Simulation summary

Q: What does HSEsol give for a two-dimensional (2D) nanosheet of NaBiCl₄ (sodium tetrachlorobismuthate) in C2/m, No. 12 (2 layers)?
A: The CBM depth below vacuum is 4.67 eV.